Pb$_2$Sn$_2$SeS$_2$Te in Amm2 | r2SCAN+rVV10+SOC (remark: doubtful: the cell and its end members may not have kept one structure) | excess enthalpy over a mechanical mixture of Amm2 Pb$_2$Sn$_2$S$_3$Te and Amm2 Pb$_2$Sn$_2$Se$_3$Te 4.391 meV per atom